Calculated properties

Within revTPSS, Mo₃W₂Ta₃ [Pmmm, #47] is found to have a reflectance R at λ = 589 nm of 55.78 %, a n(589 nm) of 3.390, an extinction coefficient κ (λ = 589 nm) of 3.375, a n(193 nm) of 1.055 and an extinction coefficient κ (λ = 193 nm) of 3.226. In experiments on S (α, orthorhombic, Fddd) at ambient pressure, the refractive index is 2.0377 (at 589 nm, orthorhombic). S [R-3m] (at 1.5 GPa) was studied in SCAN+rVV10, where its reflectance R at λ = 589 nm equals 54.83 %, its n(589 nm) equals 1.842, its extinction coefficient κ (λ = 589 nm) equals 2.869, its n(193 nm) equals 2.150 and its extinction coefficient κ (λ = 193 nm) equals 0.373. Within PBEsol, GaZr₆Si [P-6m2, #187] is found to have a reflectance R at λ = 589 nm of 57.89 %, a n(589 nm) of 3.361, an extinction coefficient κ (λ = 589 nm) of 3.592, a n(193 nm) of 1.484 and an extinction coefficient κ (λ = 193 nm) of 2.596. ordered Ag₂Te₀.₅Se₂.₅ [I4/m, #87] was studied in BEEF-vdW, where its reflectance R at λ = 589 nm equals 55.44 %, its n(589 nm) equals 2.903, its extinction coefficient κ (λ = 589 nm) equals 3.290, its n(193 nm) equals 1.118 and its extinction coefficient κ (λ = 193 nm) equals 1.232. Within r²SCAN, Al₅Co₂Ta [I4/mmm, #139] (pressure: 6 GPa) is found to have a reflectance R at λ = 589 nm of 54.05 %, a n(589 nm) of 3.842, an extinction coefficient κ (λ = 589 nm) of 3.162, a n(193 nm) of 1.843 and an extinction coefficient κ (λ = 193 nm) of 2.689. Within PBEsol, InZr₂Ge [P4/mmm, #123] is found to have a reflectance R at λ = 589 nm of 61.38 %, a n(589 nm) of 2.830, an extinction coefficient κ (λ = 589 nm) of 3.827, a n(193 nm) of 1.140 and an extinction coefficient κ (λ = 193 nm) of 2.705. Within PBEsol, Co₈WTiTa₂ [P-4m2, #115] (pressure: 2 GPa) is found to have a reflectance R at λ = 589 nm of 62.84 %, a n(589 nm) of 2.755, an extinction coefficient κ (λ = 589 nm) of 3.945, a n(193 nm) of 1.222 and an extinction coefficient κ (λ = 193 nm) of 2.526. Experimentally, unstrained C (graphite, P63/mmc) has a refractive index of 2.52 (at 550 nm, ellipsometry). Within rVV10, hexagonal graphite (C) (+1.5% strain along the [1-100] axis, no transverse cell relaxation) is found to have a reflectance R at λ = 589 nm of 27.73 %, a n(589 nm) of 2.541, an extinction coefficient κ (λ = 589 nm) of 1.235, a n(193 nm) of 0.985 and an extinction coefficient κ (λ = 193 nm) of 0.355. WTe₂ [Cmce, #64] (fixed MnTe₂ cell) was studied in r²SCAN+rVV10, where its reflectance R at λ = 589 nm equals 32.14 %, its n(589 nm) equals 2.252, its extinction coefficient κ (λ = 589 nm) equals 1.643, its n(193 nm) equals 1.797 and its extinction coefficient κ (λ = 193 nm) equals 2.016. In the lab, Ag2O (Pn-3m) shows a refractive index of 2.7. Ag₂O [Pnma, #62] was studied in LAK, where its reflectance R at λ = 589 nm equals 29.68 %, its n(589 nm) equals 2.777, its extinction coefficient κ (λ = 589 nm) equals 1.237, its n(193 nm) equals 1.476 and its extinction coefficient κ (λ = 193 nm) equals 1.199. Al₆N₂P₃As [P3m1, #156] (pressure: 8 GPa) was studied in LDA, where its reflectance R at λ = 589 nm equals 27.44 %, its n(589 nm) equals 3.195, its extinction coefficient κ (λ = 589 nm) equals 0.127, its n(193 nm) equals 1.875 and its extinction coefficient κ (λ = 193 nm) equals 2.676. TiAsTe₄ [P2/m, #10] was studied in r²SCAN+D3(BJ), where its reflectance R at λ = 589 nm equals 38.65 %, its n(589 nm) equals 2.984, its extinction coefficient κ (λ = 589 nm) equals 1.893, its n(193 nm) equals 1.035 and its extinction coefficient κ (λ = 193 nm) equals 1.143. ZnFeSr₂O₆ [Fm-3m, #225] (pressure: 3 GPa) was studied in r²SCAN, where its reflectance R at λ = 589 nm equals 44.71 %, its n(589 nm) equals 3.461, its extinction coefficient κ (λ = 589 nm) equals 2.267, its n(193 nm) equals 1.266 and its extinction coefficient κ (λ = 193 nm) equals 0.309. Within r²SCAN, Mo₄W₅Ta [P4/mmm, #123] is found to have a reflectance R at λ = 589 nm of 57.50 % and a n(193 nm) of 1.235. Ag₂CaSe₄ [I4₁/a, #88] (pressure: 1 GPa) was studied in r²SCAN, where its reflectance R at λ = 589 nm equals 51.04 %, its n(589 nm) equals 2.032, its extinction coefficient κ (λ = 589 nm) equals 2.722, its n(193 nm) equals 1.978 and its extinction coefficient κ (λ = 193 nm) equals 1.700. In experiments on Ga (phase not stated), the refractive index is 1.26 (at 436 nm, solid, melted between cover glasses and recrystallised). Ga [Pa-3] was studied in PBEsol, where its reflectance R at λ = 589 nm equals 93.77 %, its n(589 nm) equals 0.859, its extinction coefficient κ (λ = 589 nm) equals 7.188, its n(193 nm) equals 0.129 and its extinction coefficient κ (λ = 193 nm) equals 2.166. Within r²SCAN, Co₂Rh₃Ru [P3m1, #156] is found to have a reflectance R at λ = 589 nm of 76.76 %, a n(589 nm) of 2.545, an extinction coefficient κ (λ = 589 nm) of 5.588, a n(193 nm) of 0.837 and an extinction coefficient κ (λ = 193 nm) of 2.064. Measurements on Al4CO4 (orthorhombic) find a refractive index of 1.985 (at 589 nm, least principal value). Within HSE06+BSE, Al4CO4 [Cmc21] is found to have a reflectance R at λ = 589 nm of 9.209 % and a n(589 nm) of 1.871. hexagonal NiSrO₃ was studied in HSE06 (remark: doubtful: two programs disagree under PBEsol), where its reflectance R at λ = 589 nm equals 18.51 %, its extinction coefficient κ (λ = 589 nm) equals 0.000 and its n(193 nm) equals 1.279. Within PBEsol, PtCeSi [I4₁md, #109] is found to have a reflectance R at λ = 589 nm of 55.76 %, a n(589 nm) of 2.387, an extinction coefficient κ (λ = 589 nm) of 3.180, a n(193 nm) of 1.539 and an extinction coefficient κ (λ = 193 nm) of 1.905. Within r²SCAN, AlTiO₃ [Pnma, #62] ((001)-plane biaxial strain: +3%) is found to have a reflectance R at λ = 589 nm of 9.969 %, a n(589 nm) of 1.921, an extinction coefficient κ (λ = 589 nm) of 0.055, a n(193 nm) of 2.342 and an extinction coefficient κ (λ = 193 nm) of 1.286. GaPt₅As [P4/mmm, #123] was studied in OFR2, where its reflectance R at λ = 589 nm equals 64.99 %, its n(589 nm) equals 3.922, its extinction coefficient κ (λ = 589 nm) equals 4.537, its n(193 nm) equals 1.993 and its extinction coefficient κ (λ = 193 nm) equals 1.995. Within rev-vdW-DF2, PbMoO₂ [P3m1, #156] is found to have a reflectance R at λ = 589 nm of 60.77 %, a n(589 nm) of 1.385, an extinction coefficient κ (λ = 589 nm) of 2.904, a n(193 nm) of 2.341 and an extinction coefficient κ (λ = 193 nm) of 1.277. Al₂GaPdIr₂Zr₃ [Amm2, #38] (fixed Ti₃Ir₂PdGaAl₂ cell) was studied in r²SCAN, where its reflectance R at λ = 589 nm equals 53.42 %, its n(589 nm) equals 3.824, its extinction coefficient κ (λ = 589 nm) equals 3.093, its n(193 nm) equals 1.997 and its extinction coefficient κ (λ = 193 nm) equals 2.465. Within TM, GaFe₄Ti₃ [P4/mmm, #123] ((001)-plane biaxial strain: +1.5%) is found to have a reflectance R at λ = 589 nm of 59.04 %, a n(589 nm) of 5.041, an extinction coefficient κ (λ = 589 nm) of 3.569, a n(193 nm) of 1.115 and an extinction coefficient κ (λ = 193 nm) of 2.206. WGe₂ [Pnma, #62] was studied in PBEsol, where its reflectance R at λ = 589 nm equals 46.84 %, its n(589 nm) equals 4.995, its n(193 nm) equals 1.853 and its extinction coefficient κ (λ = 193 nm) equals 3.553. Within PBEsol, MnW₂Ti [P4/nmm, #129] ((001)-plane biaxial strain: +1.2%) is found to have a reflectance R at λ = 589 nm of 59.54 %, a n(589 nm) of 4.211, an extinction coefficient κ (λ = 589 nm) of 3.805, a n(193 nm) of 1.038 and an extinction coefficient κ (λ = 193 nm) of 3.044. Within AM05, ordered TiP₀.₅Sb₀.₅ [P6₃/mmc, #194] is found to have a reflectance R at λ = 589 nm of 42.53 %, a n(589 nm) of 3.372, an extinction coefficient κ (λ = 589 nm) of 2.087, a n(193 nm) of 1.354 and an extinction coefficient κ (λ = 193 nm) of 2.437. Within PBEsol, ordered Al₀.₅Ga₀.₅AsN₂ [I-4, #82] (fixed AlIn₂GaN₄ cell) is found to have a reflectance R at λ = 589 nm of 32.51 %, a n(589 nm) of 2.454, an extinction coefficient κ (λ = 589 nm) of 1.617, a n(193 nm) of 2.057 and an extinction coefficient κ (λ = 193 nm) of 2.108. Within PBEsol, Ti3Ir2PdGaAl2 [Amm2] is found to have a reflectance R at λ = 589 nm of 55.83 %, a n(589 nm) of 3.573, an extinction coefficient κ (λ = 589 nm) of 3.383, a n(193 nm) of 1.281 and an extinction coefficient κ (λ = 193 nm) of 2.111. TaCo4Ti5 [P4/mmm] was studied in PBEsol, where its reflectance R at λ = 589 nm equals 54.01 %, its n(589 nm) equals 3.864, its extinction coefficient κ (λ = 589 nm) equals 3.154, its n(193 nm) equals 0.736 and its extinction coefficient κ (λ = 193 nm) equals 2.304. stannite-type SnHgCu₂Se₄ ((001)-plane biaxial strain: +1%) was studied in r²SCAN, where its reflectance R at λ = 589 nm equals 28.32 %, its n(589 nm) equals 2.742, its extinction coefficient κ (λ = 589 nm) equals 1.139, its n(193 nm) equals 2.079 and its extinction coefficient κ (λ = 193 nm) equals 1.689.